Task: estimate the PBEsol result for IrCu3Al6 in P3m1.
Answer: electronic DOS in a window of about ±0.2 eV centered on the Fermi energy 0.181 states/eV per atom, GH 81.12 GPa, modulus of elasticity (Hill average) 200.8 GPa, second-order elastic constant C11 231.2 GPa, second-order elastic constant C12 88.20 GPa and second-order elastic constant C13 49.99 GPa

Q: What does LDA give for SrMgGe3 in Cmcm?
A: The electronic DOS in a window of about ±0.2 eV centered on the Fermi energy is 0.337 states/eV per atom.